Calculated properties

1. rock-salt zirconium nitride(001) slab (#225), film thickness 11.4 Å: LDA (remark: doubtful: it includes the strain energy of another functional's geometry) surface energy 1.82 J/m2